[RPBE on rescaled PBEsol geometries] Cu in No. 225, close-packed step with a triangular microfacet (type B) between (111) terraces, unreconstructed, monatomic height (remark: not checked against measurements; fitted to a few narrow terraces): step-step repulsion coefficient A (in an energy per length of A/w² for terraces of width w) = 195 meV Å